1. Ru2La2SiGe (Imma, orthorhombic): HISS density of states within about 0.4 eV of the Fermi level 0.549 states/eV per atom, energy of mixing from LaRuGe and LaRuSi in the P4/nmm structure -0.613 meV/atom
2. Sn3NbS8 (P-3m1, trigonal), at 2 GPa: LDA (VWN) density of states within about 0.4 eV of the Fermi level 0.303 states/eV per atom
3. Au2InSb (Pm, monoclinic), +1.5% uniaxial strain along [010]: HSEsol+SOC (remark: doubtful: it relaxed to a cell whose proportions differ from the given one's by over 8%) volume 21 Å³/atom
4. InGa5Se5S (Cm), at 3 GPa: HSE06+D3(BJ) calculated band gap 1.4 eV
5. Zr6NiGa2 (P-62m), at 6 GPa: HSE calculated band gap 0.0 eV
6. caesium hexafluorosilicate (Fm-3m, cubic): GGA-PBEsol lowest optical phonon at the zone centre (negative if imaginary) 63.09 cm⁻¹
7. AuCu2 (Immm, orthorhombic): GGA-PBEsol volume 13 Å³/atom
8. Zn7S6Te (Imm2, orthorhombic): r²SCAN hole mass (harmonic mean over directions) 0.401 m_e, highest zone-centre vibration of the computed cell 334.4 cm⁻¹